S substituting for Sc at the metastable form of the coincidence interface of Al3Sc(111) with N-terminated wurtzite AlN(000-1), 1.16 nm² of interface per solute atom, surface cell ratio 4:13, relative rotation 13.9°, residual AlN strain 3.2% / 3.2%
functional: DFT (PBEsol)
remark: the same calculation in r2SCAN missed its lab check; an idealized interface, with no sites tried inside the AlN; the clean interface may be only metastable; the conductor would break within itself first; the fracture surfaces are metastable
Rice-Wang change in the work of separation per solute atom (negative if embrittling) (solute on the Al3Sc fracture surface): -0.96 eV

reaction Ru(acac)3(g) + 3/2 CH3CH(CH3)OH(g) → Ru(s) + 3/2 CH3C(CH3)O(g) + 6 C2H4(g) + 3 CO2(g), acac: acetylacetonate
functional: r2SCAN+rVV10//rev-vdW-DF2
remark: this method missed its lab check, putting depositions too far uphill
electronic reaction energy: 5.04 eV
reaction free energy with each gas at 1 bar (200 °C): -1.65 eV
reaction free energy with each gas at 1 bar (300 °C): -2.90 eV
reaction free energy with each gas at 1 bar (400 °C): -4.14 eV

(11$\bar{2}$0) face of alpha-AlF$_{3}$, reaction Al(acac)* + F* + Hacac(g) → Al(acac)2* + HF(g) at a top Al atom (originally bonded to 5 F), in-plane supercell area: 1.39 nm2
functional: ωB97M-V//r2SCAN+rVV10
remark: not checked against measurements; a state may be metastable
reaction energy of the ligand's uptake: -0.47 eV

organosilicate glass (SiCOH) with CH3/Si = 2/3 (Si$_{27}$C$_{18}$O$_{45}$H$_{54}$ model), reaction Si-CH3 + HF → Si-F + CH4 of one molecule with one Si-CH3 bond, via the lowest-energy TS located among the bonds studied
functional: r2SCAN+rVV10
remark: barely checked against measurements; the glass is a bond-switching model; probably about 0.2 eV too low, to judge by coupled cluster on molecules
activation barrier (from the molecule's lowest state beside the bond): 1.71 eV

amorphous In-Ga-Zn oxide (In:Ga:Zn = 2:1:1), Ga atom (bonded to 4 O at 1.78 to 1.88 Å), defect-free, quenched sample 5
functional: r2SCAN meta-GGA
remark: such values missed their lab check; a learned potential made the glass
quadrupole coupling C_Q of ⁷¹Ga: -18.2 MHz
field-gradient asymmetry η: 0.88

InGaZnO$_{4}$ in a low-density amorphous state at 5.53 g/cm³, O atom (bonded to 2 Ga and 1 Zn; 3.30 Å from the defect) at an O vacancy (charge 0; the missing O was bonded to 1 In, 2 Ga and 1 Zn; nearest metals Ga at 1.7 Å, Zn at 1.8 Å, In at 2.4 Å, Ga at 2.5 Å and Ga at 3.4 Å)
functional: r2SCAN meta-GGA
remark: such values missed their lab check; a learned potential made the glass
quadrupole coupling C_Q of ¹⁷O: 5.37 MHz
field-gradient asymmetry η: 0.72

ferroelectric orthorhombic HfO$_{2}$, point defect N$_{O}$, site 4a, local environment Hf: 3, O: 1, mean bond length at the site 2.21 Å
functional: r2SCAN meta-GGA
distance from the N atom to its nearest neighbour, O (charge +5): 1.29 Å
displacement of the N atom from the lattice site (charge +5): 1.86 Å
distance from the N atom to its nearest neighbour, O (charge +4): 1.35 Å
displacement of the N atom from the lattice site (charge +4): 1.54 Å

Ge-I, Al$_{Ge}$-O$_{i}$ associate, at the measured lattice, charge -1, atom: Ge with 1 O at 1.76 Å and 3 Ge at 2.42 to 2.43 Å, 1.8 Å from the defect
functional: r2SCAN ΔSCF
remark: such values missed their lab check; one k-point can split like atoms by about 0.3 eV
initial-state part of the Ge 2p shift (relative to the perfect crystal): -0.36 eV
final-state (screening) part of the Ge 2p shift (relative to the perfect crystal): 0.27 eV

the Σ85 (13 1 0)[001] symmetric tilt grain boundary in bcc Mo
functional: RPBE
remark: not checked against measurements; may depend on the cell's size
work of separation: 4.96 J/m²

single Sb atom on free-standing ML 1H-MoS$_{2}$ with a pair of nearest-neighbour vacant S columns
functional: r2SCAN+rVV10
remark: this method missed its lab check
binding energy (at its deepest site, against the free atom, positive if bound): 3.29 eV
energy relative to the free atom (at the transition state for passing through): -0.63 eV
energy relative to bulk Sb (at its deepest site): -0.50 eV
energy relative to bulk Sb (at the transition state for passing through): 2.16 eV
energy relative to an adatom on the pristine sheet (at its deepest site): -3.01 eV
energy relative to an adatom on the pristine sheet (at the transition state for passing through): -0.36 eV

Au(PH$_{3}$)⁻ formation by electron attachment to gas-phase AuCl(PH$_{3}$) with loss of a neutral chlorine atom
functional: r2SCAN-D4//ωB97X-D3(BJ)
remark: not checked against measurements
thermochemical threshold energy at 0 K: 3.07 eV

reaction Zr(cyclo[CCHCHCHCH])* → Zr* + cyclo[CCHCHCHCH]* on Si-terminated ZrSi2(021) (axes c < a < b)
functional: rev-vdW-DF2
remark: this method puts whole depositions too far uphill
reaction energy (each species adsorbed separately): 0.97 eV